Computed values

We ran r2SCAN on neutral antisite Mg on the Zr sublattice in MgZr3N (space group Pm-3m) (35-atom cell) and found that its avg. 1NN radial relaxation around the defect (+ outward, − inward) is -0.091 Å and its greatest distance moved by any host atom is 0.091 Å.

When CuTiGe(010) surface (space group Pnma) (9.5 Å film) is calculated with r2SCAN+SOC, the electronic DOS in a window of about ±0.2 eV centered on the Fermi energy is 0.660 states/eV per atom.

When the neutral F vacancy (site 2 of 5) in NaZr2TiF11 (space group C2/m) (30-atom cell) is calculated with r2SCAN, the avg. 1NN radial relaxation around the defect (+ outward, − inward) is -0.078 Å and the greatest distance moved by any host atom is 0.197 Å.

We ran r2SCAN on the neutral Sr vacancy (9-fold site) in BaSr3Pd (space group I4mm) (25-atom cell, from the pure elements) and found that its energy of formation is 1.29 eV.

We ran r2SCAN on Fe at the Ni position in Rh2NiSn (space group Fm-3m) (1 in 8) (remark: doubtful: the cells may be in different spin or electronic states, so their differences needn't come from the stated change) and found that its substitution energy E_sub is -0.72 eV.

When SrSiAs2 (space group I-42d) is calculated with HSE06, the lattice parameter a is 7.084 Å, the length of lattice vector c is 8.098 Å, the volumetric mass density is 4.340 g/cm3, the average distance from each atom to its closest neighbor is 2.543 Å and the minimum distance between any two atoms is 2.344 Å.

When MoRuIrO6 (space group P3m1) is calculated with SevenNet-l3i5 (machine-learned potential) (remark: without LO-TO splitting), the highest-frequency Γ mode without LO–TO splitting is 666 cm⁻¹.

We ran SevenNet-l3i5+D3(BJ) (machine-learned potential) on CsLiTeBr6 (space group P312) and found that its Hill shear modulus is 4.63 GPa, its Hill Young's modulus EH is 12.17 GPa, its c11 is 20.70 GPa, its c12 is 8.92 GPa, its c13 is 8.16 GPa and its c33 is 11.57 GPa.

When Pd at the Ti position in 1T-TiS2 (1 in 9) is calculated with LDA (remark: doubtful: it includes the strain energy of another functional's geometry), the substitution energy E_sub is 3.98 eV.

We ran optB88-vdW on IrGe4(001) surface (space group Ccce) (11.4 Å film) (remark: doubtful: it includes the strain energy of another functional's geometry) and found that its surface energy is 1.18 J m⁻².

When Cl at the Br position (next to 3 Na and 3 Sn) in a sheet of NaSnBr3 (1 in 12) is calculated with r2SCAN, the substitution energy E_sub is -0.25 eV.

We ran PBEsol on Ti2Al3 (space group P4/m) and found that its mean atomic volume is 15.7 A^3/atom.

We ran BEEF-vdW on Al at the Si position in LaIrSiN (space group P4/nmm) (1 in 8) and found that its electronic DOS in a window of about ±0.4 eV centered on the Fermi energy is 0.353 states/eV per atom.

We ran LDA on the neutral P vacancy (site 1 of 2) in P2S7 (space group P-1) (36-atom cell) and found that its total magnetization of the cell is 1.004 μ_B and its highest spin magnetic moment among all atomic sites is 0.278 μ_B.

When an ultrathin sheet of Ca2FeO3Br (space group P4/nmm) (2 layers) is calculated with r2SCAN+D3(BJ) (remark: not the ground state), the WF is 4.84 eV.

When the (100) surface of CaBiO2I (space group I4mm) (9.9 Å film) is calculated with LDA, the ionization potential (IP) is 4.51 eV.

When N at the O position (4-fold site) in LaSbO4 (space group C2/c) (1 in 16) is calculated with HSE06 (remark: doubtful), the calculated maximum bandgap in the neighbourhood of the Fermi energy is 2.522 eV.

We ran r2SCAN on Sc5Co4Cu(110) surface (space group P4/mmm) (4.3 Å film) and found that its average distance from each atom to its closest neighbor is 2.425 Å, its film thickness measured between the outermost atomic centers is 2.494 Å and its minimum distance between any two atoms is 2.401 Å.

We ran PBEsol on Y8FeGa2(110) surface (space group C2/m) (4.8 Å film) and found that its surface energy is 0.99 J m⁻².

We ran PBEsol on Mg2NbSb3 (space group Cmcm) (remark: doubtful) and found that its 589 nm refractive index is 3.101.

We ran N12 on GaAlBi2(11-20) surface (space group R3m) (11.2 Å film) and found that its ionization potential (IP) is 3.82 eV.

When S at the P position (5-fold site) in Ca2Ni4ZnP3 (space group C222) (1 in 9) is calculated with r2SCAN, the electronic DOS in a window of about ±0.4 eV centered on the Fermi energy is 0.511 states/eV per atom.

We ran PBEsol on a (110) thin film of Ba3Zn2Ge4 (about 8 Å thick (on the ordered crystal's own axes)) and found that its lattice parameter a is 6.528 Å, its lattice parameter b is 8.940 Å, its average distance from each atom to its closest neighbor is 2.697 Å and its vertical height h between the lowest and highest atoms is 6.810 Å.

We ran PBEsol+D3 on an ultrathin sheet of BaSe2O5 (space group C2/c) (1 layer) and found that its calculated VBM–CBM gap is 3.37 eV.

When Ti4FeRh(101) surface (space group P4/mmm) (5.7 Å film) is calculated with r2SCAN, the surface energy is 2.44 J m⁻².

When the neutral Al vacancy in Pt6PdAl (space group P4/mmm) (32-atom cell, from the pure elements) is calculated with TPSS (remark: doubtful: it includes the strain energy of another functional's geometry), the energy of formation is 3.75 eV.

When Sc3Co2Pd(110) surface (space group P4/mmm) (4.4 Å film) is calculated with PBEsol, the surface energy is 1.52 J m⁻².

When Rb2Ag2HfTe4 (space group C222) is calculated with PBEsol, the hole effective mass mh* harmonically averaged over directions is 0.629 m0, the Hill shear modulus is 11.06 GPa, the Hill Young's modulus EH is 28.40 GPa, the Γ-point frequency of the computational cell's topmost phonon branch is 192.2 cm⁻¹, the polycrystalline Poisson's ratio ν (Hill average) is 0.284 and the aggregate compressional wave velocity VP is 2.487 km s⁻¹.

We ran PBEsol on Ga2AlN2P (space group P63mc) and found that its heat of formation is -0.55 eV per atom.

When In at the Mg position in normal spinel MgAl2O4 (1 in 8) is calculated with HSE06, the calculated maximum bandgap in the neighbourhood of the Fermi energy is 5.040 eV, the calculated energy gap between occupied and unoccupied states is 0.903 eV, the total magnetization of the cell is 1 μ_B and the highest spin magnetic moment among all atomic sites is 0.157 μ_B.

When Hf2Zr2NbN5 (space group I4mm) is calculated with r2SCAN, the electronic DOS in a window of about ±0.4 eV centered on the Fermi energy is 0.297 states/eV per atom.

We ran r2SCAN+D3(BJ) on Bi at the S position in orthorhombic SiS2 (1 in 32) and found that its calculated maximum bandgap in the neighbourhood of the Fermi energy is 1.165 eV and its calculated energy gap between occupied and unoccupied states is 1.165 eV.